First-principles data

Formula	Space group	System	Functional	Remark	Result
H interstitial in amorphous In-Zn-O (In:Zn = 1:3)	-	mean value over samples	r2SCAN	a learned potential made the glass; the activation energy is too high, to judge by measurements	long-range Em from the lowest-energy site in the +1 charge state 1.36 eV
an isolated pair of neutral Be and Ba atoms	-	lowest electronic state found	scalar-relativistic r2SCAN	-	excitation energy from the lowest to the next electron configuration found at 0.6 Å 0.36 eV; excitation energy from the lowest to the next electron configuration found at 0.7 Å 0.33 eV; excitation energy from the lowest to the next electron configuration found at 0.8 Å 0.68 eV; excitation energy from the lowest to the next electron configuration found at 0.9 Å 0.52 eV; excitation energy from the lowest to the next electron configuration found at 1 Å 0.27 eV; excitation energy from the lowest to the next electron configuration found at 1.1 Å 0.12 eV
initially bare monoclinic HfO2 (-111) surface at a HCl coverage of 0.8 nm⁻²	-	reaction HCl(g) → HCl(surface, split or whole), lateral cell area of 1.31 nm²	RPBE//r2SCAN+rVV10	not checked against measurements	coverage-averaged reaction energy, 0 → this coverage -1.24 eV
La7Rh3	P6_3mc	r²SCAN geometry	LAK	-	(ρ₀λ)_a, constant mean free path 32.3 ×10⁻¹⁶ Ω m²; ρ₀λ product along c (constant mean free path approximation) 23.2 ×10⁻¹⁶ Ω m²; ρ×λ figure of merit (constant mean free path, from the isotropic average of the conductivity tensor) 28.6 ×10⁻¹⁶ Ω m²
ZnInGaO4	R3m	Na dopant on an In site, ordered structure, -2 charge state, defect concentration 1×10²⁰ cm⁻³, electron-phonon scattering neglected	r2SCAN + T-matrix and Boltzmann transport	this method missed its lab check on dopants that give free carriers; the defect's scattering is probably a little low; the change in the bonds probably reaches beyond the atoms calculated; the real, disordered material conducts heat much less well	mean phonon-defect scattering rate at 0.5 THz (force-constant perturbation only) 0.033 ns⁻¹; mean phonon-defect scattering rate at 1 THz (force-constant perturbation only) 0.47 ns⁻¹; mean phonon-defect scattering rate at 1.5 THz (force-constant perturbation only) 2.3 ns⁻¹; mean phonon-defect scattering rate at 2 THz (force-constant perturbation only) 50 ns⁻¹; mean phonon-defect scattering rate at 3 THz (force-constant perturbation only) 67 ns⁻¹; mean phonon-defect scattering rate at 4 THz (force-constant perturbation only) 79 ns⁻¹
freestanding Hf0.5Zr0.5O2 membrane with (001) faces and 6 cation layers, derived from the monoclinic P21/c polymorph	-	alternating Hf and Zr planes, 2 O adsorbed as peroxide on each surface per 27 Å² cell	r2SCAN+rVV10	not checked against measurements	vertical distance from cation layer 1 to cation layer 2, counted from the face where the vacuum level is higher 2.634 Å; vertical distance from cation layer 2 to cation layer 3, counted from the face where the vacuum level is higher 2.633 Å; vertical distance from cation layer 3 to cation layer 4, counted from the face where the vacuum level is higher 2.630 Å; vertical distance from cation layer 4 to cation layer 5, counted from the face where the vacuum level is higher 2.634 Å; vertical distance from cation layer 5 to cation layer 6, counted from the face where the vacuum level is higher 2.625 Å
Si(001)-(2×1), bare except at the reaction site	-	reaction Si2H5* → SiH(SiH3)* + H* (decomposition of an adsorbed fragment; the group's H moves to a surface Si atom that is two bonds from its site, and its Si atom bonds to a surface Si atom that is two bonds from its site) at the two atoms of one dimer (Si-Si2H5 and Si-H), 2.36 nm² slab cell	transition-state theory on r2SCAN+rVV10	this method missed its lab check on barriers; a bare dimer is flat rather than buckled in some state; a lower path may exist; other bonds change too	decadic logarithm of the kinetic constant for passing over the barrier, k in s⁻¹, at 400 °C 6.8; decadic logarithm of the kinetic constant for passing over the barrier, k in s⁻¹, at 600 °C 8.5; decadic logarithm of the kinetic constant for passing over the barrier, k in s⁻¹, at 800 °C 9.6; decadic logarithm of the kinetic constant for passing over the barrier, k in s⁻¹, at 1000 °C 10.3
gaseous Sb(vinyl)Cl2	-	name: dichloro(vinyl)antimony	PBE0-D3(BJ)//ωB97X-D3(BJ)	not checked against measurements	VIE 9.55 eV; adiabatic ionization potential 9.15 eV; electron affinity (vertical) 0.28 eV; EA (adiabatic) 1.77 eV; anion vertical electron detachment energy (VEDE) 3.24 eV
β-SiC	-	As dopant on a Si site, defect charge +1, concentration 1e20 cm⁻³, carrier-phonon scattering not included	PBEsol (partly with r2SCAN force constants) + T-matrix and Boltzmann transport	the same calculation in r2SCAN missed its lab check on dopants that give free carriers; the defect's scattering is probably a little low; may not be converged in the phonon mesh	κph at T = 200 K 369 W m⁻¹ K⁻¹; κph at T = 400 K 188 W m⁻¹ K⁻¹; κph at T = 600 K 130 W m⁻¹ K⁻¹
post-reaction complex for the gas-phase ligand metathesis InF3 + Zn(C2H5)2 → In(C2H5)F2 + Zn(C2H5)F	-	singlet state	PBE0-D3(BJ)//ωB97X-D3(BJ)	not checked against measurements	ΔH(298 K) relative to separated reactants -243.9 kJ mol⁻¹
the gas-phase dissociative ionization e⁻ + VO(OiPr)3 → V(OiPr)3⁺ + O + 2 e⁻	-	-	B2GP-PLYP-D3(BJ)//ωB97X-D3(BJ)	not checked against measurements	0 K thermochemical limit for the reaction 12.94 eV
gaseous Zn(hmds)	-	name: (bis(trimethylsilyl)amido)zinc	ωB97M-V//ωB97X-D3(BJ)	not checked against measurements	adiabatic ionization potential 7.30 eV
the gas-phase dissociation ZnCl(NEt2)⁺ → ZnCl + NEt2⁺ (rearranged)	-	-	ωB97M-V//ωB97X-D3(BJ)	not checked against measurements	energy change on dissociation at 0 K 0.37 eV
gas-phase dissociative electron attachment e⁻ + Nb(NtBu)Cl2 → NbCl2⁻ + NtBu	-	-	ωB97M-V//ωB97X-D3(BJ)	not checked against measurements; far from the other functionals; a ground state's spin is unsure	0 K thermochemical limit for the reaction 3.79 eV
Ir(111), with a quarter layer of O in fcc hollows (2×2)	-	band of the antisymmetric Ir-O stretch of O bonded to three Ir (8 modes per cell), lateral cell size 1.0 nm²	r2SCAN+rVV10	such values missed their lab check in r2SCAN+rVV10	position of the band's lowest-lying mode in the harmonic approximation 407 cm-1; highest harmonic frequency in the band 418 cm-1
amorphous In-Ga-Zn oxide (In:Ga:Zn = 2:3:1)	-	Ga atom (bonded to 4 O; 2.92 Å from the defect) at interstitial H (charge -1; as H on metal; nearest metals In at 1.8 Å, In at 2.1 Å, Ga at 2.9 Å, In at 3.0 Å and Ga at 3.4 Å)	r2SCAN	not checked against measurements; a learned potential made the glass; usually not the lowest form at this charge; without the cell's charged background, about 0.2 eV higher per unit of positive charge; with the core hole its sign may differ	initial-state gallium 1s core-electron binding energy minus its mean value in the film without defects -0.18 eV; initial-state Ga 1s core-level shift (CLS) from the same atom's binding energy in the pristine structure -0.01 eV
amorphous 2:1:3 indium-gallium-zinc oxide	-	O atom (neighbours Zn at 1.91 Å (which has 4 O), Zn at 1.97 Å (4 O), Zn at 2.01 Å (4 O), Ga at 2.15 Å (5 O); 2.49 Å from the defect) at interstitial H (charge 0; as H on metal; nearest metals Zn at 1.7 Å, In at 2.0 Å, Zn at 2.8 Å, Zn at 2.9 Å and Zn at 3.0 Å)	HSE06 on r2SCAN geometries	a learned potential made the glass; the structure isn't a minimum in HSE06; this form is never the stable one in HSE06	l = 0 component of the spin population in the atom's PAW augmentation sphere 0.003 electrons; p component of the local spin magnetization in the PAW sphere 0.085 electrons
transition-state structure for O diffusing into the Cu(110) slab	-	O areal density 1.8 nm⁻², path endpoints: lowest-energy sites on the surface and up to 2.15 Å below it	rev-vdW-DF2	-	lower of the two O vibrational frequencies perpendicular to the path (host atoms fixed) 319 cm-1; O vibrational frequency (higher of two transverse modes, frozen lattice) 422 cm-1
reaction Ir(Me-amd)(CO)2* + H* → Ir(CO)2* + HMe-amd* on Si-terminated IrSi(011) (axes b < a < c)	-	HMe-amd: N,N'-dimethylacetamidine, Me-amd: N,N'-dimethylacetamidinate	optB88-vdW//rev-vdW-DF2	this method puts whole depositions too far uphill	surface reaction energy ΔE, each adsorbate in its own cell -0.73 eV
gas-phase dissociative electron attachment e⁻ + iPrNH2 → (CH3)2CNH2⁻ + H	-	parent molecule: isopropylamine	ωB97M-V//ωB97X-D3(BJ)	not checked against measurements	0 K thermochemical limit for the reaction 4.12 eV
amorphous In-Ga-Zn oxide (In:Ga:Zn = 1:3:6)	-	Ga atom (bonded to 4 O; 3.60 Å from the defect) at interstitial H (charge +1; as a hydroxyl; nearest metals Ga at 2.3 Å, Zn at 2.5 Å, In at 2.6 Å, In at 2.9 Å and Ga at 2.9 Å)	r2SCAN	such values missed their lab check; a learned potential made the glass	⁷¹Ga quadrupole coupling C_Q (eQV_zz/h) 22.3 MHz; electric-field-gradient (EFG) asymmetry η 0.23
single Hf adatom on a free-standing pristine GaS monolayer	-	at the transition state for crossing the sheet	r2SCAN+rVV10	the highest hop lies on one face, not in the crossing	out-of-plane distance from the center plane of the sheet 4.17 Å; electrons lost by Hf according to Bader charge analysis 0.81 e; Hirshfeld moment on Hf 2.56 μ_B; total magnetisation 4 μ_B; minimum Hf–S distance 2.56 Å; deformation energy of the sheet 0.20 eV
m-ZrO2	-	N interstitial, charge -2, spin 1/2, about C1 symmetry, nucleus: N with 3 Zr at 2.12 to 2.18 Å and 2 O at 2.20 to 2.42 Å, part of the defect and with the most spin	HSE06	this charge is never the stable one	integrated p spin density inside the atomic PAW sphere 0.492 electrons
HfF4(100)	-	ligand transfer F* + Hacac → acac* + HF, which hands acac to a top Hf atom (originally bonded to 6 F), 1.52 nm² cell	transition-state theory on RPBE//r2SCAN+rVV10	r2SCAN+rVV10 missed its lab check on barriers; the products lie above the transition state	log10 k_ads→TS (s⁻¹) at 150 °C, adsorbed state as reactant 6.4; log10 k_ads→TS (s⁻¹) at 250 °C, adsorbed state as reactant 7.6; log10 k_ads→TS (s⁻¹) at 350 °C, adsorbed state as reactant 8.5
gaseous Sr(C5Me5)	-	name: (pentamethylcyclopentadienyl)strontium	ωB97M-V//ωB97X-D3(BJ)	-	Sr(5s) character of the attached electron's orbital at the anion's equilibrium geometry 88 %; proportion of the additional electron's orbital in the relaxed negative ion not described by the free atoms' occupied shells 9 %; root-mean-square (RMS) radius of the orbital occupied by the extra electron in the geometry-optimized anion 3.1 Å
hafnium adatom on a free-standing trigonal-prismatic (2H) WS2 monolayer	-	-	r2SCAN+rVV10	the same atoms are lower as another defect; not checked against measurements	binding energy of the free neutral atom to the sheet (positive if bound) 2.18 eV
cubic BAs	F-43m	interstitial P, charge -1, no free-carrier scattering, 1e20 defects/cm³	HSE06 (partly with r2SCAN force constants) + T-matrix and Boltzmann transport	the same calculation in r2SCAN missed its lab check on dopants that give free carriers; from a small supercell, whose images affect the defect strongly	lattice thermal conductivity at room temperature with defect scattering from force-constant changes only (defect mass neglected) 143 W m⁻¹ K⁻¹
Mo(110)-(2×1) with 0.5 ML of O in threefold hollow sites	-	surface Mo atom (bonded to O and 10 Mo, and to Mo of the adsorbate; 1.0 Å below the adsorbate-free surface's top heavy atom; one of 2 alike) beside reacted Mo(C6H6)2 (split into C6H6Mo (on Mo and O) and C6H6 (with no bond to the surface)), areal coverage of 0.89 per square nanometer	RPBE ΔSCF on r2SCAN+rVV10 geometries	its lab check passed, but had no case like this; other products may be lower	Mo 3d5/2 binding energy (referenced to the Fermi level, calibrated to one measured line) 228.02 eV; Mo 3d5/2 relative binding energy (substrate line set to zero) 0.13 eV
Ge substituting for Ga at the 180° domain wall on (10-10) in wurtzite GaN	-	zigzag IDB*, defect charge +1 e, 1 defect/99 Å² of domain wall	HSE06 on r2SCAN+rVV10 geometries	not checked against measurements; uncorrected for its images' field, which can attract the wall	defect binding energy at the domain wall, where positive values favor binding 0.105 eV; absolute domain-to-domain energy difference of the defect 0.000 eV
Co(iPr-dad)2 adsorbed on Co/Si-terminated CoSi(100) precovered with 20.5 Co per nm²	-	1.56 nm² cell, iPr-dad: 1,4-diisopropyl-1,4-diazabutadiene	rev-vdW-DF2	-	shortest adsorbate-surface Co-Co bond length 2.34 Å; smallest bond length between N of the adsorbate and Co of the surface 1.93 Å; smallest bond length between C of the adsorbate and Co of the surface 1.97 Å; smallest bond length between H of the adsorbate and Co of the surface 1.74 Å; d_max(C-C) within the adsorbate 1.54 Å; longest intra-adsorbate C-N bond length 1.50 Å
gas-phase reaction WCl3 → WCl2 + Cl	-	-	r2SCAN-D4//PBE0-D3(BJ)	a ground state's spin is unsure	bond-breaking enthalpy at 298 K 435.8 kJ mol⁻¹
bare W(110) slab	-	reaction HfCp(NMe2)3 → C11H22HfN3* + H* (by C-H scission; HfCp(NMe2)3 = (cyclopentadienyl)tris(dimethylamido)hafnium) at a full inhibitor layer of 1,3-dimethylimidazol-2-ylidene (bound by IMe → C5H7N2* + ½ H2; 3.4 per nm²), less one molecule per cell,, lateral cell area: 1.48 nm²	r2SCAN+rVV10	not checked against measurements	transition-state energy relative to the separated reactants -0.81 eV; activation energy from the adsorbed state 0.21 eV; inhibitor-induced shift in transition-state energy (inhibited minus uninhibited surface, each at its best site) 2.41 eV; E(adsorbed products) − E(separated reactants) -1.91 eV